Simulation summary

ZnAl(100) surface (space group P4/nmm, no. 129), 4.2 Å thin film by LDA → vacuum work function 4.38 eV